At the PBEsol ΔSCF on r²SCAN+rVV10 geometries level, a surface C atom (bonded to 3 C, and to Si of the adsorbate; 0.2 Å above the adsorbate-free surface's top heavy atom) beside reacted SiCl4 (split into Cl3Si (on C) and Cl (on C)) on clean, symmetrically dimerized (2×1) diamond(100) surface (coverage 0.99 per nm²) (remark: its lab check passed, but had no case like this; other products may be lower) shows a C 1s BE (vs. E_vac of the adsorbate-free surface, one-point calibration to experiment) of 290.88 eV and a ΔEB(C 1s) relative to the substrate line of -0.19 eV.
According to HSE06 ΔSCF on r²SCAN+rVV10 geometries, a C atom (in C16H40N4Ta; bonded to 3 H and C; one of 9 alike) of reacted Ta(NtBu)(NEt2)3 (turned into C16H40N4Ta (with H from the slab, on O)) on hydroxylated monoclinic HfO2(-111), with 2.3 terminal OH and 2.3 bridging OH per nm² (coverage 0.57 per nm²) (remark: its lab check passed, but had no case like this; other products may be lower) has a C 1s BE (vs. E_vac of the adsorbate-free surface, one-point calibration to experiment) of 289.86 eV.
At the r²SCAN ΔSCF on r²SCAN+rVV10 geometries level, a C atom (in CHNiO2; bonded to H, 2 O and Ni) of the adsorbed product of the step O-Ni(C5H5)* + HCOOH → O-Ni(O2CH)* + CpH (earlier: NiCp2 binds at O-H and loses Cp as CpH) on hydroxylated α-cristobalite SiO2(101) (single silanols, 4.9 OH/nm²) (coverage 0.61 per nm²) (remark: its lab check passed, but had no case like this; the product may have lower forms; less sure, as electrons probably drifted into a level that the hole pulls down) shows a C 1s BE (vs. E_vac of the adsorbate-free surface, one-point calibration to experiment) of 294.48 eV.
According to PBEsol ΔSCF on r²SCAN+rVV10 geometries, a C atom (in C9H17N2O3Zr; bonded to 2 H, N and O) of the adsorbed product of the step O-Zr(C5H5)(NMe2)2* + O3 → O-Zr(C5H5)(NMe2)(NMeCH2-OOOH)* (earlier: ZrCp(NMe2)3 binds at O-H and loses NMe2 as HNMe2) on monoclinic ZrO2(-111) hydroxylated to 4.5 bridged OH groups/nm² (coverage 0.75 per nm²) (remark: its lab check passed, but had no case like this; the product may have lower forms) has a C 1s BE (vs. E_vac of the adsorbate-free surface, one-point calibration to experiment) of 291.44 eV.
At the r²SCAN ΔSCF on r²SCAN+rVV10 geometries level, a C atom (in C3H9Si; bonded to 3 H and Si) of reacted SiMe3Cl (split into C3H9Si (on Ta) and Cl (on Ta)) on clean Ta(110) surface (coverage 0.81 per nm²) (remark: its lab check passed, but had no case like this; other products may be lower) shows a C 1s core-level binding energy relative to EF (calibrated against one experimental peak) of 283.83 eV.
According to r²SCAN ΔSCF on r²SCAN+rVV10 geometries, a C atom (bonded to 3 H and C; one of 9 alike) of intact adsorbed Ta(NtBu)(NEt2)3 on bare (0001) β-Si3N4 (coverage 0.67 per nm²) (remark: its lab check passed, but had no case like this; the surface is metastable, as it has a lower form) has a C 1s BE (vs. E_vac of the adsorbate-free surface, one-point calibration to experiment) of 290.68 eV.
According to PBEsol ΔSCF on r²SCAN+rVV10 geometries, a C atom (in C5H16NSi2; bonded to 3 H and Si; one of 5 alike) of reacted SiMe3(NHSiMe3) (split into C5H16NSi2 (on Al and N) and CH3 (on Al)) on clean AlN(10-10) surface (coverage 0.59 per nm²) (remark: its lab check passed, but had no case like this; other products may be lower) has a C 1s BE (vs. E_vac of the adsorbate-free surface, one-point calibration to experiment) of 289.17 eV.
According to r²SCAN ΔSCF on r²SCAN+rVV10 geometries, a C atom (bonded to 3 H and C; one of 4 alike) of intact adsorbed Zr(NEtMe)4 on clean Cu(111) surface (coverage 0.67 per nm²) (remark: its lab check passed, but had no case like this; the hole is probably overscreened in this small cell; a charge-transfer final state, so the main line may lie higher) has a C 1s core-level binding energy relative to EF (calibrated against one experimental peak) of 285.71 eV.
At the r²SCAN ΔSCF on r²SCAN+rVV10 geometries level, a C atom (in C8H17Cu2N2; bonded to 2 N and C) of the adsorbed product of the step O-H* + [Cu(iPr-amd)]2 → O-Cu2(iPr-amd)* + HiPr-amd (iPr-amd = N,N'-diisopropylacetamidinato) on hydroxylated alpha-phase Al2O3 (0001) with 15.3 × 10¹⁴ bridging OH groups per cm² (coverage 0.73 per nm²) (remark: its lab check passed, but had no case like this; the product may have lower forms; less sure, as electrons probably drifted into a level that the hole pulls down) shows a C 1s BE (vs. E_vac of the adsorbate-free surface, one-point calibration to experiment) of 290.64 eV.
At the r²SCAN ΔSCF on r²SCAN+rVV10 geometries level, a C atom (bonded to 2 H, N and C; one of 4 alike) of intact adsorbed SiH2(NEt2)2 on bare Si(100), with buckled dimers (p(2×2)) (coverage 0.42 per nm²) (remark: its lab check passed, but had no case like this; partly dissociated, with a bond stretched by over 18%; at best metastable, as a reacted form is lower) shows a C 1s BE (vs. E_vac of the adsorbate-free surface, one-point calibration to experiment) of 290.59 eV.
According to RPBE ΔSCF on r²SCAN+rVV10 geometries, a C atom (bonded to 3 H and C; one of 3 alike) of intact adsorbed tBuOH on clean Ru(0001) surface (coverage 0.99 per nm²) (remark: its lab check passed, but had no case like this) has a C 1s core-level binding energy relative to EF (calibrated against one experimental peak) of 284.61 eV.
According to HSE06 ΔSCF on r²SCAN+rVV10 geometries, a C atom (in C3H7AlO; bonded to 3 H and C; 0.7 Å above the adsorbate-free surface's top heavy atom) of the adsorbed product of the step O-H* + O-AlMe(OiPr)* → (O)2Al(OiPr)* + CH4 (earlier: AlMe2(OiPr) monomer binds at O-H and loses Me as CH4) on amorphous Ta2O5 with 4.7 OH groups/nm² (coverage 0.79 per nm²) (remark: its lab check passed, but had no case like this; one small patch, and a learned potential made the glass; the surface is metastable, as it has a lower form; the product may have lower forms) has a C 1s BE (vs. E_vac of the adsorbate-free surface, one-point calibration to experiment) of 289.30 eV.